Within r2SCAN, Ni_i in amorphous GeO2 (charge state q = +2, lowest-energy site per supercell, averaged over supercells) (remark: this method missed its lab check; a learned potential made the glass) is found to have a minimum interatomic distance to Ni of 1.98 Å. tungsten at a coherent Σ3 (111)[1-10] twin boundary in face-centered cubic iridium (on Ir sites, solute coverage 5.21 atoms/nm²) was studied in PBEsol + Landauer transport (remark: the same calculation in r2SCAN missed its lab check on pure metals' clean boundaries; may not be converged), where its ΔRA relative to the clean boundary equals 0.296 fΩ m², its specific resistance equals 0.393 fΩ m², its mean probability of electron backscattering at the interface equals 43.0 % and its ballistic Landauer conductance per unit area equals 1.093 ×10¹⁵ S/m². One impact of a neutral 25 eV Kr atom on clean (110) surface of molybdenum (perpendicular impact, aimed 0.87 Å laterally from a surface Mo atom at the very top and 0.84 Å from a deeper Mo atom 2.1 Å beneath the top, 0 K slab) was studied in r²SCAN molecular dynamics (remark: not checked against measurements; one trajectory, not a mean), where its N_broken (slab bonds, final) equals 0.00. Within HSE06 ΔSCF on r²SCAN+rVV10 geometries, a Cl atom (bonded to Si of the surface) of reacted SnCl4 (split into Cl3Sn (on Si) and Cl (on Si)) on (OH + H)/Si(100)-(2×1) (one pair per dimer, all OH on one side of the row) (coverage 0.85 × 10¹⁴ cm⁻²) (remark: not checked against measurements; the surface is metastable, as it has a lower form; other products may be lower) is found to have a Cl 2p3/2 XPS chemical shift referenced to the Cl atom bonded to Sn in the free SnCl4 molecule of -2.57 eV. GaSb in F-43m, cubic (constant hydrostatic P = 4 GPa, tension ∥ [100], other σij relaxed, σ and ε referenced to the state under P alone) was studied in PBEsol (remark: not checked against measurements), where its ideal tensile strength σ_ideal at the first Cauchy stress maximum equals 13.0 GPa and its nominal tensile strain at the stress maximum equals 23.8 %. Within ωB97M-V//ωB97X-D3(BJ), the gas-phase dissociative electron attachment e⁻ + VCl3(OtBu) → VCl2(OtBu) + Cl⁻ (remark: not checked against measurements) is found to have a thermodynamic threshold energy at 0 K of -0.61 eV. B_Ge at a Ge dangling-bond site backed by three Ge atoms near the Ge(001)/GeO2 interface (0.8 angstroms inside the germanium from interface 1) was studied in r2SCAN (remark: one site in one model; the same calculation in HSE06 missed its lab check), where its thermodynamic charge-state transition energy (0/-1) from the top of the germanium valence band equals 0.08 eV. Within r²SCAN with semicore states, a Ga atom (bonded to 4 O at 1.79 to 1.86 Å) in amorphous Ga-Zn oxide (Ga:Zn = 2:1) (defect-free, quenched sample 8) (remark: such values missed their lab check; a learned potential made the glass) is found to have a C_Q (e²qQ/h) of ⁷¹Ga of 16.7 MHz. a t-Hf0.5Zr0.5O2 (101) slab in vacuum (P42/nmc, 6 cation layers) (orientation given in the axes of a 3.6 × 3.6 × 5.2 Å cell, Hf planes alternating with Zr planes, 2 H2O per surface, in-plane cell area 45 Å²) was studied in LDA on r²SCAN+rVV10 geometries (remark: not checked against measurements), where its energy above the monoclinic bulk (space group P21/c), with H2O referenced to the free molecule at 0 K equals 139.7 meV per cation. The band of the bend of OH bonded to Si (mixed with the antisymmetric Si-O stretch of OH bonded to Si; 6 modes per cell) at the reacting site before the step O-H* + HfCl4 → O-HfCl3* + HCl on α-quartz SiO2(0001) with 9.7 geminal silanols per nm² (1.4 nm² cell) was studied in rev-vdW-DF2 (remark: such values missed their lab check in r2SCAN+rVV10), where its mean harmonic wavenumber weighted by IR intensity equals 1038 cm^-1. Within r²SCAN ΔSCF on r²SCAN+rVV10 geometries, a surface W atom (bonded to H and 10 W; level with the adsorbate-free surface's top heavy atom; one of 2 alike) beside the adsorbed product of the step OH* → O* + H* (earlier: OH is adsorbed alone) on adsorbate-free W(110) (coverage 0.88 × 10¹⁴ cm⁻²) (remark: its lab check passed, but had no case like this; the product may have lower forms) is found to have a W 4f7/2 core-level binding energy (CLBE, Fermi-level reference, aligned to one measured peak) of 31.15 eV, a ΔBE(W 4f7/2) vs. the substrate peak of -0.25 eV, a W 4f7/2 core-level shift excluding final-state screening, relative to the same line of the substrate of -0.05 eV and a final-state contribution to the W 4f7/2 core-level shift relative to the substrate peak of -0.20 eV. The (Mg_Ga–Hf_Ga) defect complex in beta-Ga2O3 (charge +1, spin 1/2, on the Ga site with 6 O at a mean 2.00 Å and the Ga site with 6 O at a mean 2.00 Å, about C1 symmetry, nucleus: Mg with 6 O at 1.98 to 2.12 Å, part of the defect, 2.12 Å from the atom with the most spin) was studied in r²SCAN on HSE06 geometries (remark: the sign means little, as η is near 1), where its ²⁵Mg NQCC equals 6.12 MHz. The etch step (*Ge)GeF3 + H(g) → *Ge• + GeHF3(g) (H• breaking the last Ge-Ge back bond) on Ge(111) terminated with one H per outermost Ge atom (cell area 1.25 nm²) was studied in HSE06-D3(BJ)//r²SCAN+rVV10 with a ωB97M-V cluster correction (remark: not checked against measurements), where its ΔE (separated reactants → separated products) equals -0.73 eV, its energy of reaction from the isolated reactants to the adsorbed products, without desorption equals -1.02 eV and its E_des of the gaseous product equals 0.30 eV. Within HSE06, the (Zr_Al–Si_Al) defect complex in corundum (Al2O3) (charge -1, spin 1/2, about C1 symmetry, nucleus: Zr with 6 O at 2.10 to 2.23 Å, part of the defect and with the most spin) (remark: hardly checked against measurements for such a metal; this charge is never the stable one; much of the isotropic part may be the PAW potential's error; the isotropic part is numerically unsure by about 3 MHz; the orbital term is left out, and may be large; the isotropic part lacks core polarization) is found to have a ⁹¹Zr Fermi contact term A_iso of 111 MHz. the reaction RuCp2* → Ru(cyclo[CCHCHCHCH])(Cp)* + H* on Al/Ru-terminated RuAl(110) was studied in harmonic transition-state theory on RPBE//rev-vdW-DF2, where its base-10 logarithm of the reactive sticking coefficient at 300 °C equals -8.8. Within r2SCAN, rutile GeO2 (P42/mnm) with H at 1.04% of the O positions and a dopant density of 7.5 × 10²⁰ /cm³ (periodic dopants in charge state q = 0, undoped lattice parameters from r2SCAN, w/o SOC) (remark: not checked against measurements) is found to have a Fermi level position above the CBM (pristine host, same electron density, compensating jellium) of 0.897 eV.